DFT results

- V_O defect in amorphous In-Hf oxide, In/Hf = 5/1, site mean: DD-PBE0 (remark: a learned potential made the glass; not checked against measurements) minimum single-hop barrier for vacancy migration, q = +2 0.52 eV
- wurtzite ZnO with Be on 25% of the cation sites, (0001) film at 0% biaxial strain, one quasi-random Zn36Be12O48 cell, uniform polarization reversal through the layered hexagonal structure: DFT-PBEsol (remark: not checked against measurements) energy barrier to polarisation reversal, ΔEb 231.6 meV per formula unit, energy difference between the reversed and initial states at fixed dopant positions -2.7 meV per formula unit, c-axis spontaneous polarization, half the polarization change on switching 92.8 μC/cm²
- H adatom on Mo(321) precovered with 3.6 N(CH3)2 per nm², periodic surface cell of 1.11 square nanometres: RPBE//rev-vdW-DF2 (remark: the same calculation in rev-vdW-DF2 missed its lab check on clean surfaces) ΔEf (vs. H2(g)) -0.67 eV, adsorption energy penalty vs. the clean surface (positive = weaker binding) 0.01 eV
- monoclinic HfO2 (P21/c), Sn on Hf's site next to Ti on Hf's site, charge -1, spin 1/2, about C1 symmetry, nucleus: Ti with 7 O at 2.02 to 2.28 Å, part of the defect and with the most spin: r²SCAN on HSE06 geometries Voronoi spin population of the atom 0.877 electrons
- gas-phase dissociative electron attachment e⁻ + Se(tBu)2 → Se(tBu)⁻ + tBu: B2GP-PLYP-D3(BJ)//ωB97X-D3(BJ) (remark: not checked against measurements) 0 K thermochemical threshold energy 0.50 eV
- the aqueous cleavage of the Al-N bond of AlF2(H2O)-NHAl(OH)2(H2O) (a cluster model of AlN) by HF with H3O⁺, 3 further explicit waters, etchant at 1 mol/L, its parts already together, a path on which the metal first binds the new group: PBE0-D3(BJ)/SMD//B3LYP-D4 (remark: this method missed its lab check; the metal has fewer neighbors than in many solids, so may react far more easily than its film; the metal may hold too few waters; ωB97M-V's barriers on metals are below measured ones; forms with a further bridge, which can be much lower, were left out) Gibbs free energy of activation ΔG‡ at 25 °C for the greatest climb from the reactants or any previously reached minimum 50.8 kJ mol⁻¹, log10 of the Eyring rate constant per bond (s⁻¹) at 25 °C and 1 M preassociated etchant 3.9
- an interstitial O2 molecule in amorphous InGaZnO4, mean over sites beside voids: DD-PBE0 + transition-state theory with r²SCAN prefactors (remark: a learned potential made the glass; not checked against measurements; it may sooner change its charge at most sites; a lower hop is often missed; one hop doesn't show how mobile it is) common logarithm of the O2 jump rate over the lowest barrier, per second, 100 °C, charge state 0 -16.3, common logarithm of the O2 jump rate over the lowest barrier, per second, 250 °C, charge state 0 -8.1, common logarithm of the O2 jump rate over the lowest barrier, per second, 400 °C, charge state 0 -3.6
- unsupported 6-cation-layer Hf0.5Zr0.5O2 (001) slab cleaved from the monoclinic P21/c phase, Hf and Zr on alternating planes, 2×1 lateral cell, bare faces, 2 Ga_Hf + 1 V_O in each 53 Å² cell, dopants at the film centre: r²SCAN on r²SCAN+rVV10 geometries (remark: not checked against measurements; the doped film is only metastable) solution energy per Ga, taking up β-Ga2O3 and giving off monoclinic HfO2 0.829 eV per Ga
- interface-adjacent As vacancy in the Al2O3/In0.5Ga0.5As(001) heterostructure with a cation-terminated In0.5Ga0.5As surface, 2.0 Å into the In0.5Ga0.5As from interface 1, the upper cation-terminated (001) face of In0.5Ga0.5As against Al2O3, at a site bonded to 2 Ga + 2 In, Fermi level at the VBM of In0.5Ga0.5As, against grey As: DFT-r2SCAN (remark: one site in one model; includes a wider rearrangement of the stack; not checked against measurements) formation energy for a defect charge of +1 1.26 eV, formation energy for a defect charge of 0 1.69 eV, formation energy for a defect charge of -1 2.04 eV, formation energy for a defect charge of -2 3.57 eV
- Al(CH3)3 adsorbed on Al-terminated RuAl(100) precovered with 2.5 Me-amd per nm², 1.61 nm² cell, Me-amd: N,N'-dimethylacetamidinate: r²SCAN+rVV10//rev-vdW-DF2 (remark: the same calculation in rev-vdW-DF2 missed its lab check on clean surfaces) adsorption energy E_ads (negative = bound) -1.31 eV
- amorphous In-Ga-Zn oxide (In:Ga:Zn = 2:3:1), Ga atom (bonded to 4 O; 2.47 Å from the defect) at an O vacancy holding one H (charge +1; as H on metal; the missing O was bonded to 1 In and 2 Ga; nearest metals Ga at 1.8 Å, In at 2.2 Å, Ga at 2.5 Å, Ga at 3.4 Å and Ga at 3.8 Å): HSE06 on r²SCAN geometries (remark: such values missed their lab check; a learned potential made the glass) C_Q (e²qQ/h) of ⁷¹Ga 30.1 MHz
- reaction Ir(MeCp)(cod)* + O* → Ir(MeCp)* + cyclo[CH(O)CH2CH2CHCHCH2CH2CH]* on Ir(111) precovered with 5.0 O per nm², 1.61 nm² cell, cod: 1,5-cyclooctadiene: rev-vdW-DF2 (remark: this method missed its lab check on clean surfaces' barriers; the clean surface's value is doubtful; DFT didn't follow the whole path; the clean surface's cell may differ in width) difference in gas-referenced transition-state energy between the covered and clean surfaces (covered − clean) 0.57 eV
- β-Si3N4(0001) surface with 6.0 NH2 and 6.0 NH groups per nm², C atom (in a molecule with no bond to the surface; bonded to 4 C) of intact adsorbed dicobalt hexacarbonyl tert-butylacetylene, surface coverage 0.67 nm⁻²: r²SCAN on r²SCAN+rVV10 geometries C Bader charge (ground state) 0.13 e, Bader charge on core-ionised C, counting the hole's positive charge -0.99 e, number of electrons gained by the adsorbate on core-hole formation from Bader analysis, which overestimates the charge transfer 0.06
- bare Cu(111), Cl atom (bonded to Al; Cl-Al 2.08 Å) of intact adsorbed Al2Cl6, coverage 1.14 per nm²: r²SCAN on r²SCAN+rVV10 geometries (remark: partly dissociated, with a bond stretched by over 18%; at best metastable, as a reacted form is lower; the hole is probably overscreened in this small cell; a charge-transfer final state, so the main line may lie higher) Bader charge on core-ionised Cl, counting the hole's positive charge -0.02 e, number of electrons gained by the adsorbate on core-hole formation from Bader analysis, which overestimates the charge transfer 0.60
- tungsten carbide (P-6m2), Ge at an interstitial site: DFT-r2SCAN (remark: not checked against measurements; it pushes an atom of C off its site) heat of solution of Ge from bulk germanium 9.10 eV
- near-interfacial O-site N in a heterostructure of amorphous Al2O3 on bixbyite-phase In2O3(001), 2.5 Å from interface 1, on the bixbyite In2O3 side: DFT-HSE06 (remark: one site in one model; a metastable level; includes a wider rearrangement of the stack; this method missed its lab check) +3/+2 transition level above the VBM of bixbyite In2O3 2.07 eV, +2/+1 transition level above the VBM of bixbyite In2O3 1.75 eV